Calculated properties

| crystal | symmetry | theory | atomic volume [Å3/atom] |
|---|---|---|---|
| SbNbTe5 | Pm | PET-OMat-S (machine-learned potential) | 51.8 |